First-principles data

P63mc MoN(10-10) on I4/mmm Ba2ZrO4(001) by r2SCAN+rVV10 with HSE06 band edges (remark: this method failed a lab check: a barrier's change between two metals on one substrate) -> Schottky barrier height for electrons 0.83 eV, Schottky barrier height for holes 3.78 eV
α-CaF2(110) on orthorhombic SrBi2Ta2O9(100) by r2SCAN+rVV10 -> minimum distance across the interface d_min 2.25 Å